DFT results

| compound | space group | system | functional | mean atomic volume [Å3/atom] |
|---|---|---|---|---|
| In₄SiO₈ | C2/m | - | r2SCAN meta-GGA | 13.0 |
| ordered InAs₀.₇₅P₀.₂₅ | P-43m | - | MACE-MPA-0+D3(BJ) (machine-learned potential) | 28.0 |
| BiLi₄Ag₂Sb | P4/nmm | +0.5% [100] uniaxial strain | PET-OMat-S (machine-learned potential) | 18.9 |
| CoMgGeO₄ | Imma | under biaxial strain of -0.5% in the (010) plane | MACE-MPA-0 (machine-learned potential) | 10.8 |
| TiMg₂SiO₆ | R3 | +1% [0001] uniaxial strain | DFT (PBE) | 9.8 |
| Ga₈P₃NAs₄ | R3m | under biaxial strain of -0.75% in the (0001) plane | DFT (PBEsol) | 19.9 |
| PCoO₃ | P4mm | pressure: 5 GPa | PBE+rVV10L+U | 9.8 |
| ordered Hf₀.₅Zr₀.₅O₂ | R-3m | - | SevenNet-l3i5 (machine-learned potential) | 11.1 |
| HfTi3O8 | Cm | +1% biaxial strain in the (100) plane | DFT (PBEsol) | 12.6 |
| SnCdMgO₃ | P4mm | - | r2SCAN+D3(BJ) | 15.7 |
| ordered NiPtGe₀.₅Si₁.₅ | Pm | pressure: 7.5 GPa | DFT (PBE) | 13.7 |
| ordered Sr₀.₅Ca₀.₅ | P4/mmm | - | SevenNet-0 (machine-learned potential) | 48.3 |